Calculated properties

compound  system  functional  remark  result
bare (110) face of tungsten  reaction MoF6 → MoF5* + F* at a full inhibitor layer of aniline (bound by aniline → C6H6N* + ½ H2; 2.7 per nm²), less one molecule per cell,, 1.48 nm² supercell, gas pressure 10 Pa  transition-state theory on rev-vdW-DF2//r2SCAN+rVV10  not checked against measurements; an unconfirmed saddle; with estimated vibrations  activation energy for reaction out of the adsorbed state from the Arrhenius equation at 400 °C 0.16 eV; lg(k/s⁻¹) for the reaction starting from the adsorbed state, 400 °C 12.0; log10 kr (reverse reaction, kr in s⁻¹) at 400 °C 11.0; log10 of the one-way (forward) rate per site in s⁻¹ at 400 °C, with no reverse reaction 4.1
bare amorphous HfO₂ substrate  reaction Ru(PhEt)(Et-chd) → Ru(PhEt)* + Et-chd (Ru(PhEt)(Et-chd) = (1-ethyl-1,4-cyclohexadiene)(ethylbenzene)ruthenium), 1.19 nm² supercell, gas pressure 10 Pa  transition-state theory on HSE06-D3(BJ)//r2SCAN+rVV10  r2SCAN+rVV10 missed its lab check on sticking probabilities; a lower path may exist; crowded by its periodic images; one patch of a glass that a learned potential made  activation energy for reaction out of the adsorbed state from the Arrhenius equation at 250 °C 1.46 eV; lg(k/s⁻¹) for the reaction starting from the adsorbed state, 250 °C 1.1; log10 kr (reverse reaction, kr in s⁻¹) at 250 °C 1.0; log10 of the reaction probability at 250 °C -0.1